Pd5 Pt1 Si2 Sn1(230) slab (space group P2_12_12_1) by RPBE -> RPBE adsorption energy of CO -1.06 eV
In1 La1 O12 Sb2 Ti2 (space group P2/c) by DFT-r2SCAN -> bulk modulus B0 146 GPa
Ca4MgTe3Se2 (space group C2/m) by DFT-r2SCAN -> total magnetic moment per atom 0.00 μ_B/atom
half-Heusler TaCoSn (space group F-43m) by DFT-PBEsol -> bulk modulus B0 182 GPa
CrVO4-type GaPO4 (space group Cmcm), (112) surface by DFT-r2SCAN -> ionization energy 8.20 eV
ZnGeBr6 (space group C2/c) by DFT-r2SCAN -> rigidity modulus 2 GPa, Young modulus 5 GPa
Fe2 Ni2 S1 (space group I4/m) by DFT-r2SCAN -> heat of formation -0.10 eV atom⁻¹
N5 Nb4 (space group P-3m1) by DFT-r2SCAN -> total magnetic moment per atom 0.00 μ_B/atom
Hf2BN (space group R3m) by DFT-r2SCAN -> crystal density 12.74 g/cm³, decomposition energy (negative if stable) 56 meV/atom, cohesive energy per atom 7.28 eV atom⁻¹, density of states at the Fermi level 0.41 per eV per atom
KNaBi2Ti2O8 (space group P21) by r²SCAN+rVV10, without spin-orbit coupling, averaged at 300 K, over all directions -> ⟨mh*⟩ 3.73 m₀
Ca1 Co4 Cu3 O12 (space group Im-3) by DFT-r2SCAN -> relative mass loss Δm/m0 for the first O2 release step 2.8 %
Hf3 O8 Sn1 (space group P2/c) by DFT-r2SCAN -> volume per atom 12.2 A^3/atom
GdIn11Ge6Te36 (space group P1) by r²SCAN+rVV10 -> volume per atom 37.4 A^3/atom
N4 Ti6 Zn1(001) slab (space group Cmcm) by DFT-r2SCAN -> surface energy γ 2.18 J/m²
B2 Cd2 O5 (space group P-1) by DFT-r2SCAN -> total magnetic moment per atom 0.00 μ_B/atom
Ca1 Ga2 Li2 N4 Sr1 (space group P2_1/c) by r²SCAN+U, at the ground state's structure -> predicted Ce³⁺ 5d level position below the host CBM 0.06 eV
Ni16 Si7 Yb6 (space group Fm-3m) by DFT-r2SCAN -> heat of formation -0.59 eV atom⁻¹
Al2 Cu1 Fe1(210) slab (space group Fm-3m) by DFT-r2SCAN -> surface energy γ 1.83 J/m²
O2 S1 Te1 Th2 (space group P4/nmm) by DFT-HSE06 -> calculated energy band gap 0.91 eV
Ag3 As6 La3 Li1 Mg2 (space group P31m) by DFT-r2SCAN -> heat of formation -1.00 eV atom⁻¹
As1 Be1 K1 (space group P6_3/mmc), elements: metals by r²SCAN+rVV10 -> formation energy of the most stable exchange antisite pair 3.88 eV
Na1 S4 Sc1 Se2 Ti2 (space group C2/m) by DFT-r2SCAN -> crystal density 3.20 g/cm³, decomposition energy (negative if stable) 25 meV/atom, cohesive energy per atom 4.76 eV atom⁻¹
P1 Se1 Si1 (space group C2), start: r²SCAN by G₀W₀@r²SCAN -> minimum direct G0W0 band gap (r2SCAN starting point) 3.22 eV, energy difference between the lowest direct and fundamental quasiparticle gaps (G₀W₀, r²SCAN starting point) 0.17 eV
Ba2 Cu2 Mg2 P4 Sr1 (space group P-3m1) by DFT-HSE06 -> calculated Eg^dir 1.48 eV, calculated Eg^SOC 0.79 eV, crystal density 4.27 g/cm³, decomposition energy (negative if stable) 8 meV/atom